Calculated properties

N on Si's site near the interface of SiO2 on Si(001), 8.9 Å into the Si from interface 1, at a site bonded to 4 Si by HISS (remark: one site in one model; the same calculation in HSE06 missed its lab check) → effective correlation energy U_eff at charge state 0 0.72 eV
amorphous phase of In-Ga-Zn-O with 3:1:1 cation stoichiometry, In atom (bonded to 6 O; 2.70 Å from the defect) at an O vacancy with one H 2.2 Å away (charge -1; as H on metal; the missing O was bonded to 4 In; the metals nearest to the vacant site are In at 1.8 Å, In at 2.0 Å, In at 2.4 Å, In at 2.6 Å and In at 3.7 Å) by r2SCAN (remark: such values missed their lab check, which had only other elements; a learned potential made the glass; it may ionize in a larger cell; metals trap two of the electrons, and in HSE06 such forms are almost never as stable as charge +1) → C_Q(¹¹⁵In) 189 MHz, quadrupolar asymmetry 0.54
monoclinic ZrO2 (space group P21/c), Ge on Zr's site next to N on O's site, charge +1, on the O site with 3 Zr at 2.05 to 2.16 Å, atom: N with 1 O at 1.49 Å, 1 Ge at 1.88 Å and 2 Zr at 2.26 to 2.44 Å, part of the defect by PBEsol ΔSCF on r²SCAN geometries (remark: such values missed their lab check) → N 1s binding energy minus that of nitrogen substituting for oxygen in charge state -1 3.31 eV
gaseous GeCl3(NiPr2), name: trichloro(diisopropylamino)germane by binary-encounter-Bethe (BEB) theory on G0W0 levels//ωB97X-D3(BJ) (remark: this method missed its lab check) → peak total electron-impact ionisation cross-section 32.6 Å²
a single W adatom on one layer of pseudomorphic Cu on Rh(111) by r²SCAN+rVV10 (remark: this method missed its lab check on metal adatoms; the adatom is metastable, as it's lower once it enters or rearranges the surface; it's partly embedded in the top layer; the slab's magnetism may be an artefact; the added element's arrangement is assumed) → ΔE$_{ads}$ from the free atom (negative = exothermic) -5.182 eV
W(110) (clean surface), C atom (bonded to H, 2 C and Ru; one of 2 alike) of intact adsorbed tricarbonyl(1,3-cyclohexadiene)ruthenium, 0.88 nm⁻² coverage by PBEsol ΔSCF on r²SCAN+rVV10 geometries (remark: not checked against measurements; partly dissociated, with a bond stretched by over 18%) → core-level C 1s binding-energy shift (relative to C bonded to H, 2 C and Ru in gaseous Ru(chd)(CO)3, a mean over 2 such atoms, after adding the adsorbate-free surface's work function) -1.43 eV
beta-Ga$_{2}$O$_{3}$ (space group C2/m), K$_{Ga}$, Ga site surrounded by 6 O atoms averaging 2.00 Å away, m$_{tot}$(q = -1) = 1 μB, m$_{tot}$(q = -2) = 0 μB by DD-r²SCAN (remark: one charge is never the lowest (negative U); such barriers missed their lab check, and real ones can be far lower) → classical electron trapping barrier from configuration-coordinate potential energy curves, defect charge -1 before capture 0.56 eV, electron capture barrier from Marcus theory (initial charge state -1) 0.65 eV
amorphous HfO2 with 6.7 OH per nm², surface O atom (bonded to 2 H and Hf; donating an H bond to O; 3.0 Å below the adsorbate-free surface's top heavy atom) beside reacted SiBr4 (split into Br3Si (on O) and Br (on Hf)), coverage 0.84 per nm² by r²SCAN on r²SCAN+rVV10 geometries (remark: one small patch, and a learned potential made the glass; other products may be lower) → Bader atomic charge q(O) in the electronic ground state -1.34 e, Q$_{Bader}$ of O (final state, incl. core-hole charge) -1.05 e
low quartz (SiO$_{2}$), P$_{O}$ by G0W0@r²SCAN + r²SCAN relaxation energies (remark: an unsure finite-size correction; the carriers may be the host's own; a charge may not be stable; the host's gap may be too narrow; not converged with the cell's size; not checked against measurements) → (4+/3+) CTL above the VBM 0.94 eV
one C atom on free-standing monolayer 1H-WSe2 with one Se vacancy in the upper face by r²SCAN+rVV10 (remark: bonds of the sheet break open; only between two bound sites, not for getting free) → zero-point correction to the barrier to pass through the sheet from where it lands (from above) -0.02 eV
hydroxylated α-phase Al$_{2}$O$_{3}$(0001) at 15.3 bridging OH per nm², reaction O-ZnEt* + H2O → O-Zn(OH)* + C2H6 (co-reactant's ligand exchange; following O-H* + ZnEt2 → O-ZnEt* + C2H6; the grafted Zn is bonded to one O and two OH of the surface), calculated in a cell of 1.37 square nanometers by transition-state theory on RPBE//r²SCAN+rVV10 (remark: r2SCAN+rVV10 missed its lab check on barriers; the reference surface relaxed to a lower form) → log10 of the barrier-crossing rate in s⁻¹ per vacant site from the gas phase at 100 °C and 1 Torr -12.0, log10 of the barrier-crossing rate in s⁻¹ per vacant site from the gas phase at 200 °C and 1 Torr -8.9, log10 of the barrier-crossing rate in s⁻¹ per vacant site from the gas phase at 300 °C and 1 Torr -6.8, log10 of the barrier-crossing rate in s⁻¹ per vacant site from the gas phase at 400 °C and 1 Torr -5.4, log10 of the first-order rate constant in s⁻¹ for barrier crossing from the adsorbed state at 100 °C -4.5, log10 of the first-order rate constant in s⁻¹ for barrier crossing from the adsorbed state at 200 °C -0.9
Mo$_{3}$Si (space group Pm-3n), migration of the Ar interstitial by RPBE on rescaled r²SCAN geometries (remark: not checked against measurements; the small cell strains the interstitial, raising its energy) → 3D migration energy barrier E$_{m}$ without zero-point correction 0.41 eV, ZPE-corrected 3D migration barrier (ZPE from r2SCAN) 0.40 eV